Compound; System; Functional; Remark; Result
gaseous As(vinyl); name: vinylarsenic; CCSD(T)//ωB97X-D3(BJ); not checked against measurements; "vertical IE 8.38 eV; adiabatic IE 8.32 eV; vertical first electron affinity 0.95 eV; adiabatic electron affinity 1.04 eV; negative-ion vertical detachment energy 1.05 eV"
gaseous InMePh; name: methyl(phenyl)indium; PBE0-D3(BJ)//ωB97X-D3(BJ); not checked against measurements; "vertical IE 6.81 eV; adiabatic IE 5.74 eV; vertical first electron affinity 0.99 eV; adiabatic electron affinity 1.45 eV; negative-ion vertical detachment energy 1.74 eV"
gaseous Ru(C2Me2)(CO)4; name: (2-butyne)tetracarbonylruthenium; PBE0-D3(BJ)//ωB97X-D3(BJ); not checked against measurements; "vertical IE 8.07 eV; adiabatic IE 7.15 eV; AEA to a weakly bound anionic complex of fragments 0.93 eV; VDE (anion optimizes to a loose complex of fragments) 2.50 eV"
gaseous W(OMe)4; name: tetramethoxotungsten; ωB97M-V//ωB97X-D3(BJ); "not checked against measurements; far from the other functionals"; vertical IE 6.93 eV
gaseous NMe; name: methylnitrogen; B2GP-PLYP-D3(BJ)//ωB97X-D3(BJ); not checked against measurements; "vertical IE 11.10 eV; adiabatic ionization energy (AIE) including structural rearrangement of the cation 7.61 eV"
gaseous Zr(NEtMe)3; name: tris(ethylmethylamido)zirconium; PBE0-D3(BJ)//ωB97X-D3(BJ); not checked against measurements; "vertical IE 5.13 eV; adiabatic ionization energy (AIE) including structural rearrangement of the cation 4.71 eV"
gaseous AsH(NMe2); name: (dimethylamido)hydridoarsenic; CCSD(T)//ωB97X-D3(BJ); not checked against measurements; "vertical IE 6.78 eV; adiabatic IE 6.67 eV; vertical first electron affinity 0.41 eV; adiabatic electron affinity 0.97 eV; negative-ion vertical detachment energy 1.25 eV"
gaseous C(OH)2; name: dihydroxocarbon; r2SCAN-D4//ωB97X-D3(BJ); not checked against measurements; "vertical IE 9.44 eV; adiabatic IE 8.68 eV; AEA to a weakly bound anionic complex of fragments 1.80 eV; VDE (anion optimizes to a loose complex of fragments) 1.28 eV"